Calculated properties

| crystal | space group | case | method | remark | result |
|---|---|---|---|---|---|
| ordered AlP$_{0.5}$Sb$_{0.5}$ | R$\bar{3}$m | - | DFT (LDA) | doubtful | ⟨v$_F$⟩ 10.38 10⁵ m/s |
| Mo3CrN4 | P2/m | - | PET-OMat-S (machine-learned potential) | - | lowest optical-branch frequency at the BZ center (negative for an imaginary mode) -140.3 cm⁻¹ |
| ordered Ga$_{0.5}$Al$_{0.5}$N | P3m1 | - | GW (G0W0@PBE) | - | computed direct gap E$_g$,dir 4.306 eV |
| Se$_2$V | P$\bar{3}$m1 | - | PBE+D3(BJ) | - | DOS within ~0.2 eV of E$_F$ 0.709 states/eV per atom; ⟨v$_F$⟩ 3.229 10⁵ m/s; spin polarization near the Fermi level 0.29 % |
| GeNi$_2$ | P6$_3$/mmc | - | DFT-PBEsol | - | volume 11 A^3/atom |
| C2Si | P3m1 | -3.6% biaxial strain in the (0001) plane, other dimensions held | Tersoff (force field) | without LO-TO splitting | highest Γ-point phonon frequency 1505 cm⁻¹ |
| BiMg$_3$ | Pm$\bar{3}$m | on the lattice of Mg3Sb | DFT-r2SCAN | - | bulk modulus K 56 GPa |
| ordered CsCl$_{0.6}$Br$_{0.4}$ | Cmmm | - | vdW-DF-cx | - | conduction-band effective mass 0.34 m_e |